{"compound": "hexagonal SiC", "space_group": "P63mc, No. 186", "system": "nickel on the silicon sublattice at the Si core of a basal 30° Shockley partial, 4H polytype, Burgers vector 1/3⟨1-100⟩, line along ⟨11-20⟩, glide plane (0001), core structure: glide set, with its core atoms paired along the line, one defect per 12.3 Å of line", "method": "DFT-r2SCAN", "nearest-neighbor distance of Ni in bulk, q = -1 [Å]": 1.97, "q_Löwdin(Ni), bulk, defect charge -1 [e]": 1.12, "Hirshfeld magnetic moment of Ni in the bulk in charge state -1 [Bohr magnetons]": 1.58}